We ran SevenNet-l3i5 (machine-learned potential) on Pt4Cu3 (I4/mmm) and found that its bulk modulus B is 217 GPa.
When DyBiV2O8 (dysprosium bismuth vanadium oxide) (I-4m2) is calculated with SevenNet-0 (machine-learned potential), the bulk modulus B is 122 GPa.
When Au3O4 (gold oxide) (P2_1/c) is calculated with PBEsol, the bulk modulus B is 82 GPa.
We ran PBEsol on Nb4RuRhAl6 (P-3m1) and found that its bulk modulus B is 176 GPa.
When Ti2W2CN (I-4m2) is calculated with PET-OMAD-S (machine-learned potential), the bulk modulus B is 220 GPa.
When TaPt4Zn3 (P4/mmm) is calculated with HSE06, the bulk modulus B is 200 GPa.
When Zr2Ru3NiGe3 (zirconium ruthenium nickel germanide) (Amm2) is calculated with PET-OMat-S (machine-learned potential), the bulk modulus B is 177 GPa.
When hexagonal ZnTiO3 is calculated with PET-MAD-S 1.6+D3(BJ) (machine-learned potential), the bulk modulus B is 187 GPa.